Computed values

ZrMo3S8 (space group P-6m2), Bi substituting for Mo (site 2 of 2), 1 in 9 by r2SCAN+D3(BJ) => lattice constant a 3.335 angstrom, unit-cell edge length c 24.44 angstrom, mean dopant-site bond length (CN = 6) 2.720 angstrom, relative change in volume per atom 3.730 %
CaV2O5 (space group P21/m), Li substituting for Ca, 1 in 4 by r²SCAN => lattice constant a 4.885 angstrom, lattice constant b 3.576 angstrom, unit-cell edge length c 11.29 angstrom, mean dopant-site bond length (CN = 8) 2.506 angstrom, relative change in volume per atom -1.022 %
Hf6CN (space group P-31c), Cl substituting for C, 25% Cl by r²SCAN => lattice constant a 5.628 angstrom, unit-cell edge length c 10.53 angstrom, mean dopant-site bond length (CN = 6) 2.449 angstrom, relative change in volume per atom 1.651 %
Pt2SSe2Te (space group Pm) by r2SCAN+D3(BJ) => lattice constant a 5.213 angstrom, lattice constant b 3.767 angstrom, unit-cell edge length c 13.03 angstrom
double perovskite Cs$_2$NaYbCl$_6$ by PBEsol => lattice constant a 10.60 angstrom [experiment: a = 10.59 Å (cubic elpasolite, 10 K, elastic neutron diffraction)]
tetragonal Fe1 Ni9 Zn2 (space group P4/mmm) by r²SCAN => lattice constant a 3.530 angstrom, unit-cell edge length c 10.55 angstrom
monoclinic Al4 In1 N6 Y1 (space group Cm) by r²SCAN => lattice constant a 5.695 angstrom, lattice constant b 9.943 angstrom, unit-cell edge length c 5.146 angstrom
orthorhombic Mn4 Nb1 Ti3 (space group Pmmm) by PBEsol => lattice constant a 2.967 angstrom, lattice constant b 4.192 angstrom, unit-cell edge length c 8.360 angstrom
rhombohedral Co1 Ir1 La6 (space group R$\bar{3}$) by r²SCAN => lattice constant a 6.887 angstrom, unit-cell edge length c 19.99 angstrom
monoclinic Ba1 Cu2 O3 (space group P2/m) by r²SCAN => lattice constant a 3.987 angstrom, lattice constant b 3.889 angstrom, unit-cell edge length c 6.116 angstrom, D$_{calc}$ 5.786 g/cc, ⟨d$_{NN}$⟩ 2.031 angstrom, average bond length from Ba to its 8 closest atoms 2.791 angstrom
Ni5InP (space group P4/mmm), S substituting for P, 1 in 4 by r²SCAN => lattice constant a 3.653 angstrom, unit-cell edge length c 6.368 angstrom, mean dopant-site bond length (CN = 8) 2.223 angstrom, relative change in volume per atom 0.044 %
monoclinic O8 Si1 Ti3 (space group Pm), vanadium substituting for Ti (site 3 of 3), 1 of 6 replaced by HSE06 => lattice constant a 5.770 angstrom, lattice constant b 3.680 angstrom, unit-cell edge length c 8.579 angstrom, mean dopant-site bond length (CN = 5) 1.852 angstrom, relative change in volume per atom -0.811 %
monoclinic ordered W$_{0.2}$Mo$_{0.8}$S$_{1.6}$Se$_{0.4}$ (space group Cm), Re substituting for Mo (ReMo) (site 3 of 4), 1 of 12 replaced by r2SCAN+D3(BJ) => lattice constant a 5.532 angstrom, lattice constant b 3.194 angstrom, unit-cell edge length c 31.17 angstrom, mean dopant-site bond length (CN = 6) 2.440 angstrom, relative change in volume per atom -0.217 %
trirutile-type magnesium tantalate, Mn substituting for Mg (MnMg), 1 of 4 replaced by HSE06 => lattice constant a 4.737 angstrom, unit-cell edge length c 9.217 angstrom, mean dopant-site bond length (CN = 6) 2.155 angstrom, relative change in volume per atom 0.957 %
monoclinic Al1 In5 P3 Sb3 (space group Cm), Te substituting for Sb (TeSb) (next to 4 In), 1 of 9 replaced by r²SCAN => lattice constant a 14.40 angstrom, lattice constant b 4.401 angstrom, unit-cell edge length c 12.36 angstrom, mean dopant-site bond length (CN = 4) 2.890 angstrom, relative change in volume per atom 1.014 %
trigonal Co4 Fe1 (space group P$\bar{3}$m1) by PBEsol => lattice constant a 2.453 angstrom, unit-cell edge length c 20.16 angstrom, D$_{calc}$ 9.215 g/cc, ⟨d$_{NN}$⟩ 2.438 angstrom, smallest interatomic separation 2.429 angstrom